We ran evGW0@r2SCAN on GeBiTe3 in P-31m and found that its calculated energy band gap is 0.91 eV.